[HSEsol] YZr2Ga9 (space group P4/mmm), Nb substituting for Zr, 1 in 4: density of states within about 0.4 eV of the Fermi energy = 0.348 states/eV per atom
[hybrid DFT (HSE06)] Ir2PdSn4 (space group R-3m), (10-11) surface, 10.8 Å film: theoretical band-gap energy = 0.00 eV
[DFT (r2SCAN)] Zr3Fe2Au (space group P4/mmm), (101) surface, 11.8 Å film (remark: doubtful): density of states within about 0.2 eV of the Fermi energy = 0.807 states/eV per atom
[DFT (PBEsol)] HfPd6Zn5 (space group Cmmm, orthorhombic), neutral vacant Pd site (Va_Pd) (next to 2 Hf, 4 Pd and 6 Zn), supercell of 36 atoms: density of states within about 0.4 eV of the Fermi energy = 0.346 states/eV per atom
[DFT (PBEsol)] Fe2P-type Pt2Ge (space group P-62m), Pd substituting for Pt (10-fold site), 5.56% Pd: a = 6.740 Å, lattice constant c = 3.479 Å, ⟨d_NN⟩ (dopant site, 10-fold coordination) = 2.727 Å, change in cell volume per atom = -0.224 %
[DFT (PBEsol)] Y2Cu4AlGe3 (space group P-4m2, tetragonal), In replacing Al (In_Al), 1/4 substitution: density of states within about 0.4 eV of the Fermi energy = 0.326 states/eV per atom
[r²SCAN+rVV10] HfCo2P2 (space group P-3m1, trigonal), (11-20)-oriented surface, 12.7 Å thick: vacuum work function = 4.54 eV
[SOGGA] ordered Ge0.9375Si0.0625 (space group Fmm2, orthorhombic), Al replacing Ge (Al_Ge) (site 4 of 5), 1/30 substitution (remark: doubtful: it includes the strain energy of another functional's geometry): substitution energy = 0.47 eV